Calculated properties

Crystal	Symmetry	System	Functional	Remark	Result
CH$_{3}$CH$_{2}$OH* decomposition to CH$_{2}$CH$_{2}$OH* and H* on the (111) face of rhodium carrying 1.9 acetylacetonate groups per square nanometer	-	1.57 nm² cell, acac: acetylacetonate	harmonic transition-state theory on RPBE//rev-vdW-DF2	the reactant is unbound in this method, so this means little	log10 of the forward rate constant in s⁻¹ (200 °C) 1.2; log10 of the forward rate constant in s⁻¹ (300 °C) 3.0; log10 of the forward rate constant in s⁻¹ (400 °C) 4.3
Ge(100)-(2×1):H (one H on each dimer atom) with 6.3 H per nm² replaced by Br	-	1.28 nm² surface cell	r2SCAN+rVV10	from a provisional projection	mean ICOHP of the intact back bonds to Ge before the modification (surface Ge bonded to 1 Br of the added atoms) -5.08 eV; mean ICOHP of the intact back bonds to Ge after the modification (surface Ge bonded to 1 Br of the added atoms) -4.97 eV
the gas-phase ligand exchange GeH3Cl + SiH4 → GeH4 + SiH3Cl	-	-	r2SCAN-D4//ωB97X-D3(BJ)	not checked against measurements	reaction enthalpy at 298 K -21.9 kJ/mol
Al$_{8}$SbAs$_{7}$	F$\bar{4}$3m, cubic	substitutional Mg impurity at the Al site, ordered-alloy host, Wyckoff position 16e, coordinated by 3 As and 1 Sb (mean bond length 2.49 Å)	DD-RSH-CAM	-	distance from the Mg atom to its nearest neighbour, As (charge 0) 2.53 Å; displacement of the Mg atom from the lattice site (charge 0) 0.12 Å; distance from the Mg atom to its nearest neighbour, As (charge -1) 2.54 Å; displacement of the Mg atom from the lattice site (charge -1) 0.10 Å
Sc-substituted Pbca ZrO$_{2}$ (6.25% of cation sites) carrying both compensating (1.56%) and uncompensated (3.12%) vacancies on the O sublattice	-	zero pressure, one Zr$_{30}$Sc$_{2}$O$_{61}$ SQS	r2SCAN+rVV10	-	volume per cation site 33.48 Å³
near-interface N_O in an a-SiO$_{2}$/a-InGaZnO$_{4}$ stack	-	in the amorphous InGaZnO$_{4}$, 1.1 Å away from interface 2	TASK	one site in one model; the glass itself may hold the carrier; the defect moves or rebonds away from this site; an unsure charge correction; the same calculation in HSE06 missed its lab check	transition level above valence band of amorphous InGaZnO4 (+4/-1) 0.64 eV
amorphous gallium zinc oxide with an atomic Ga:Zn ratio of 1:2	-	Zn atom (bonded to 5 O; to 4 O without the defect; 3.46 Å from the defect) at an O vacancy (charge +2; the missing O was bonded to 1 Ga and 3 Zn; nearest metals Ga at 1.8 Å, Zn at 2.2 Å, Zn at 2.3 Å, Zn at 2.3 Å and Zn at 3.1 Å)	r2SCAN meta-GGA	not checked against measurements; a learned potential made the glass; without the cell's charged background, about 0.2 eV higher per unit of positive charge; with the core hole its sign may differ	initial-state Zn 1s binding-energy shift (relative to its element's mean in the defect-free film) 0.35 eV; initial-state Zn 1s binding-energy shift (relative to the same atom without the defect) 0.50 eV
gas-phase silylation reaction Sn(CH$_{3}$)$_{4}$ + Si$_{2}$H$_{6}$ → Sn(SiH$_{3}$)(CH$_{3}$)$_{3}$ + SiH$_{3}$CH$_{3}$	-	-	PBE0-D3(BJ)//ωB97X-D3(BJ)	not checked against measurements	reaction enthalpy at 298 K -37.1 kJ/mol
splitting of surface-bound AlH$_{2}$(Me-amd) into AlH$_{2}$ and Me-amd adsorbates on the (111) face of copper	-	Me-amd: N,N'-dimethylacetamidinate	harmonic transition-state theory on RPBE//rev-vdW-DF2	DFT didn't follow the whole path; the reactant is unbound in this method, so this means little	log10 of the forward rate constant in s⁻¹ (200 °C) 7.1; log10 of the forward rate constant in s⁻¹ (300 °C) 8.2; log10 of the forward rate constant in s⁻¹ (400 °C) 9.0
bixbyite In2O3	Ia-3	Ga on In's site next to Mo on In's site, charge +2, spin 1/2, on the In site with 6 O at a mean 2.19 Å and the In site with 6 O at a mean 2.19 Å, about C1 symmetry, nucleus: O with 1 Mo at 1.94 Å and 3 In at 2.25 to 2.36 Å, 1.94 Å from the atom with the most spin	HSE06 hybrid DFT	-	isotropic ¹⁷O hyperfine coupling a -2.76 MHz; axial ¹⁷O hyperfine coupling b (A∥ = a + 2b) -7.55 MHz; quadrupole coupling eQVzz/h of ¹⁷O 2.15 MHz; field-gradient asymmetry η 0.16; net spin on the atom (in its Voronoi cell) 0.046 electrons; net p spin on the atom (in its PAW sphere) 0.020 electrons
interstitial hydrogen in amorphous indium silicon oxide (In:Si = 5:1)	-	sample #1 (155 atoms), Fermi level at the CBM, relative to ½H$_{2}$	HISS	a learned potential made the glass; the activation energy is too high, to judge by measurements on In-Ga-Zn oxides	lowest formation energy plus long-range migration barrier (charge +1) 0.33 eV
amorphous Ga-Zn oxide (Ga:Zn = 5:1)	-	O atom (of a hydroxyl; neighbours Ga at 2.03 Å (which has 4 O), Ga at 2.10 Å (5 O), Zn at 2.36 Å (5 O); H at 0.981 Å; 0.98 Å from the defect) at interstitial H (charge +1; as a hydroxyl; nearest metals Ga at 2.4 Å, Ga at 2.4 Å, Ga at 2.5 Å, Ga at 2.9 Å and Zn at 3.1 Å)	r2SCAN with a full core hole	such values missed their lab check; a learned potential made the glass	shift of the onset of the O K-edge absorption (relative to the same atom without the defect) 1.72 eV; shift of the centroid of the O K-edge absorption (relative to the same atom without the defect) 0.64 eV